Calculated properties

[PBEsol] Ti3Cu4 in I4/mmm, -1.5% [110] uniaxial strain: a = 3.073 Å, c = 19.75 Å, mass density = 7.086 g/cc, mean nearest-neighbour (NN) spacing = 2.536 Å, shortest Ti nearest-neighbour distance = 2.566 Å, longest Ti–neighbour distance in the first coordination sphere = 3.128 Å [experimental value: unstrained Ti3Cu4 (tetragonal, I4/mmm): a = 3.13, c = 19.94 Å]
[HSE06] K3Ag2AuAs2 in C2/m: a = 10.72 Å, unit-cell parameter b = 6.015 Å, c = 8.030 Å, mass density = 4.966 g/cc, mean nearest-neighbour (NN) spacing = 2.889 Å
[HSE06] Sn4Ge4SeSTe6 in Pm, -1% biaxial strain parallel to (001): a = 7.270 Å, unit-cell parameter b = 4.200 Å, c = 15.04 Å, mass density = 6.014 g/cc, mean nearest-neighbour (NN) spacing = 2.838 Å, shortest Sn nearest-neighbour distance = 2.693 Å
[r2SCAN] SiSn in P3m1: a = 4.248 Å, c = 34.78 Å, mass density = 4.484 g/cc, mean nearest-neighbour (NN) spacing = 2.601 Å, shortest Si nearest-neighbour distance = 2.599 Å, longest Si–neighbour distance in the first coordination sphere = 2.619 Å
[r2SCAN] ZrTi4Ir in C2/m: a = 9.813 Å, unit-cell parameter b = 4.527 Å, c = 5.583 Å, mass density = 7.602 g/cc, mean nearest-neighbour (NN) spacing = 2.662 Å, conventional unit-cell parameter β = 123.2 °
[r2SCAN] BaAu2Al2 in P4/nmm, 2 GPa: a = 4.583 Å, c = 10.52 Å, mass density = 8.798 g/cc, mean nearest-neighbour (NN) spacing = 2.802 Å, shortest Au nearest-neighbour distance = 2.621 Å, longest Au–neighbour distance in the first coordination sphere = 2.666 Å
[HSE06] Mg5HgS4Se2 in P3m1, -4.5% biaxial strain parallel to (11-20): a = 4.041 Å, c = 18.97 Å, mass density = 3.598 g/cc, mean nearest-neighbour (NN) spacing = 2.447 Å, shortest Hg nearest-neighbour distance = 2.524 Å, longest Hg–neighbour distance in the first coordination sphere = 2.660 Å
[HSE06] Be3N2 in P6_3/mmc, +3% biaxial strain parallel to (0001): a = 2.915 Å, c = 9.601 Å, mass density = 2.588 g/cc, mean nearest-neighbour (NN) spacing = 1.695 Å, shortest N nearest-neighbour distance = 1.651 Å, longest N–neighbour distance in the first coordination sphere = 1.842 Å [experimental value: unstrained Be3N2 (hexagonal high-temperature form, P63/mmc): a = 2.841, c = 9.693 Å; unstrained Be3N2 (β, hexagonal, P63/mmc): density 2.71 g/cm³ (theoretical density)]